Calculated properties

1. TaNb2AlB8 in P6/mmm, C substituting for B (site 2 of 2), 1 in 32: vdW-DF-cx (remark: doubtful: it includes the strain energy of another functional's geometry) substitutional energy 1.84 eV